Simulation summary

Within r²SCAN+U, KLi2CeI6 in R3 is found to have an occupation n_3p per K atom of 6.0, an occupied K 3p band centre relative to the VBM of -12.99 eV, an occupation n_5d per Ce atom of 1.7, an occupation n_4f per Ce atom of 1.2, an occupied Ce 4f band centre relative to the VBM of -0.07 eV and an occupation n_5p per I atom of 5.5.